Within EV93, PdCo2NiGe2 in P3m1 is found to have a net magnetic moment of 0.18 μB per atom.

Neutral V_C (site 1 of 2) in Hf₄C₃Ge in P6₃/mmc (48-atom cell, from the pure elements) was studied in r²SCAN (remark: doubtful), where its formation energy equals 2.52 eV.

Sb_Sn in In₇Sn₂ in P-31m (1 in 6) was studied in r²SCAN, where its density of states within about 0.4 eV of the Fermi level equals 0.465 states/eV per atom.

Neutral Cu_Zr in Zr₂Cu₂GeSiSb₂ in P-4m2 (32-atom cell) was studied in r2SCAN+SOC, where its density of states within about 0.4 eV of the Fermi level equals 0.294 states/eV per atom.

Within MACE-MPA-0 (machine-learned potential), ordered Mg₂.₅Zn₀.₅Cu₂ in P4/mmm is found to have a bulk modulus of 60 GPa.

Within r²SCAN, the CaNiIn₂ (001) surface in Cmcm (11.3 Å film) is found to have a mean distance to the nearest neighbour of 2.698 Å, a distance between the film's outermost nuclei of 10.43 Å and a shortest distance between two atoms of 2.614 Å.

Within N12, a neutral Al-on-Ti antisite (site 2 of 3) in Ti5TaAl2C4 in P-3m1 (48-atom cell) is found to have a density of states within about 0.4 eV of the Fermi level of 0.377 states/eV per atom.

Y₈SbB₁₈ in C2/c (far pair) was studied in HSE06, where its density of states within about 0.4 eV of the Fermi level equals 0.205 states/eV per atom.

Within B3PW91, a neutral Ge-on-Sn antisite (next to 3 S and 3 Se) in SnGeSSe3 in P3m1 (36-atom cell) is found to have a computed widest gap near the Fermi level of 1.008 eV and a computed gap between filled and empty levels of 1.008 eV.

Within PET-OMAD-S (machine-learned potential), Cd_B in LiBC in P6₃/mmc (1 in 18) is found to have a substitution energy of 7.72 eV.

the AuSn₂Sb (11-20) surface in R-3m (4.2 Å film) was studied in PBEsol, where its density of states within about 0.2 eV of the Fermi level equals 0.466 states/eV per atom.

Within r2SCAN+SOC, neutral V_Sc (14-fold site) in Sc₄ZrO in P-1 (36-atom cell, from the pure elements) (remark: doubtful: it includes the strain energy of another functional's geometry) is found to have a formation energy of 2.19 eV.

Within SevenNet-l3i5 (machine-learned potential), Cs₂TeI₄ in I4/mmm is found to have a bulk modulus of 7 GPa.

Within vdW-DF2, neutral V_Ni (next to 8 Al, 2 Co, 3 Ni and 1 Ru) in RuCo₂Ni₃Al₆ in Pmm2 (24-atom cell) is found to have a density of states within about 0.4 eV of the Fermi level of 0.448 states/eV per atom.

Within HSE06+D3, HfTiS4 in C2/m is found to have a volume of 21.0 Å³ per atom.

Within LDA, PdNiGe in P4/nmm is found to have a density of states within about 0.4 eV of the Fermi level of 0.225 states/eV per atom.